## Pt4Ni3Ga (I4/mmm, No. 139)
HSE12s results
mean density of states in a window of roughly ±0.2 eV centred on EF: 0.202 states/eV per atom
spin polarisation in the vicinity of the Fermi level: -7.58 %
maximum site-projected spin moment: 1.518 Bohr magnetons

## Zr2S3 (C2/m)
LDA results
remark: doubtful: it includes the strain energy of another functional's geometry
E_form: -1.9 eV per atom

## YbPt2B (P6_222, No. 180)
HSE results
mean density of states in a window of roughly ±0.4 eV centred on EF: 0.731 states/eV per atom

## BaSr4Ca (110) surface (P4/mmm, No. 123), 13.3 Å thick layer
r2SCAN+SOC results
remark: doubtful: it includes the strain energy of another functional's geometry
surface energy per unit area: 0.4 J/m2

## Bi8Se3 (C2/m, No. 12), tellurium atom occupying a selenium lattice site (6-fold site), site fraction 1/9
SevenNet-0+D3(BJ) (machine-learned potential) results
remark: doubtful
substitutional energy: 0.3 eV

## Ta3NbC2N2 (Pmm2)
r2SCAN+SOC results
mean density of states in a window of roughly ±0.4 eV centred on EF: 0.484 states/eV per atom

## Cr3N2, film, in (0001) orientation,, thickness ≈ 7 Å
BLYP results
vacuum work function: 5.3 eV

## AgZrPO5 (C2/c, No. 15), arsenic atom occupying a phosphorus lattice site, site fraction 1/4
GGA-PBEsol results
substitutional energy: 3.8 eV

## RuRh8, film, in (100) orientation,, film thickness ~8 Å, {110}-oriented with respect to the parent cubic axes, Ni in place of the outermost Rh
GGA-PBEsol results
average nearest-neighbour interatomic distance: 2.469 angstrom
height difference Δz between the highest and lowest atoms: 6.201 angstrom
separation between a replacement atom and the closest atom in the rest of the thin film: 2.425 angstrom

## WSTe, molybdenum atom occupying a tungsten lattice site (6-fold site) in a sheet, site fraction 1/12
GGA-PBEsol results
computed largest energy gap near the Fermi level: 1.286 eV
computed HOMO-LUMO energy gap ΔEHL: 1.286 eV

## CeOBiS2 (P4/nmm), (100) surface, 8.1 Å film
r²SCAN results
vacuum work function: 3.9 eV

## CaCu4Zn4 (I4/m), (101) surface, 3.8 Å film
HSE03 results
remark: doubtful: it includes the strain energy of another functional's geometry
surface energy per unit area: 1.0 J/m2

## Sc3Ti5N8 (R-3m, No. 166), neutral titanium-on-scandium antisite defect, 32-site supercell, all Δμ = 0 relative to the elemental phases
HSE results
remark: doubtful: it includes the strain energy of another functional's geometry
energy of formation: 0.7 eV

## BaRhIrSn2 (100) surface (P4/nmm, No. 129), 4.6 Å thick layer
r²SCAN results
mean density of states in a window of roughly ±0.2 eV centred on EF: 0.555 states/eV per atom

## Mg3Sc4Al (110) surface (P4/mmm, No. 123), 7.4 Å thick layer
r²SCAN results
average nearest-neighbour interatomic distance: 3.002 angstrom
separation of the film's two opposite outermost atomic planes: 5.095 angstrom
smallest interatomic separation: 2.877 angstrom

## Nb2MoCo (Fm-3m), Ti substituting for Nb, 1 in 16
r²SCAN results
substitutional energy: -0.4 eV

## Li3In2 (R-3m), (10-11) surface, 7.8 Å film
AM05 results
vacuum work function: 2.8 eV

## SrTa3O6 (R3m, No. 160), neutral vacancy on the strontium sublattice, 50-site supercell, all Δμ = 0 relative to the elemental phases
GGA-PBEsol results
energy of formation: -1.9 eV

## Ba3In2Ge2 (Immm), (100) surface, 11.2 Å film
MS-B86bl results
mean density of states in a window of roughly ±0.2 eV centred on EF: 0.996 states/eV per atom

## Ti3C2Si (P6_3/mmc, No. 194), hafnium atom occupying a titanium lattice site (3-fold site), site fraction 1/24
MACE-MPA-0 (machine-learned potential) results
substitutional energy: 0.2 eV

## Ta2Ir2AlSb (Fdd2, No. 43), neutral tantalum-on-aluminum antisite defect, 24-site supercell, all Δμ = 0 relative to the elemental phases
GGA-PBEsol results
energy of formation: 3.1 eV

## ordered Hf0.5Zr0.5S1.5Te0.5 (P-3m1, No. 164), bromine atom occupying a sulfur lattice site (site 3 of 3), site fraction 1/18
r²SCAN results
remark: doubtful: it includes the strain energy of another functional's geometry
substitutional energy: 0.4 eV

## Cd3HgO4 (Pmn21), (010) surface, 12.7 Å film
GGA-PBEsol results
remark: doubtful: the gap is so narrow that the bands may be crossed or inverted
computed E_gap: 0.1 eV

## CsSrF3 (P4/mbm, No. 127), neutral strontium-on-cesium antisite defect, 40-site supercell, all Δμ = 0 relative to the elemental phases
optPBE-vdW results
remark: doubtful: it includes the strain energy of another functional's geometry
energy of formation: 1.0 eV